rev-vdW-DF2 gives CO adsorbed on Ir(100) a shortest C–Ir bond length between adsorbate and surface of 1.86 Å and an intra-adsorbate C–O bond length of 1.16 Å.